DFT results

When CaCdBr4 [C2/m] is calculated with r²SCAN+rVV10, the volume is 30.4 Å³ per atom.

When Sr3PdAg3 [#12] is calculated with r²SCAN, the volume is 28.8 Å³ per atom.

We ran r²SCAN on Ba5In2Al3Sn [P-6m2] and found that its volume is 33.9 Å³ per atom.

We ran r²SCAN on BaCuGe [Pnma] and found that its volume is 27.0 Å³ per atom.

We ran r²SCAN on V12Ga3Ge [#47] and found that its volume is 13.4 Å³ per atom.

When Na2PtRh2Se6 [#12] is calculated with r²SCAN, the volume is 22.4 Å³ per atom.

When HfZrTiPd4As4 [#6] is calculated with r²SCAN, the volume is 17.7 Å³ per atom.

We ran r²SCAN on V15WFe4 [#123] and found that its volume is 12.9 Å³ per atom.

We ran r²SCAN on TiNbZn6 [#123] and found that its volume is 14.8 Å³ per atom.

We ran r²SCAN on MgPdGa4 [#63] and found that its volume is 17.4 Å³ per atom.

We ran r²SCAN+rVV10 on C15H9BF2O3 [P-1] and found that its volume is 9.7 Å³ per atom.

We ran r²SCAN+rVV10 on C22H18F4I2N2S2 [#2] and found that its volume is 11.4 Å³ per atom.

We ran r²SCAN on Zn8GaAl2 [C2/m] and found that its volume is 15.0 Å³ per atom.

When Y4Co4Al [#12] is calculated with r²SCAN, the volume is 19.8 Å³ per atom.

When SrAgZn3 [#63] is calculated with r²SCAN, the volume is 20.9 Å³ per atom.

When Na2AgPSe4 [#82] is calculated with r²SCAN+rVV10, the volume is 24.9 Å³ per atom.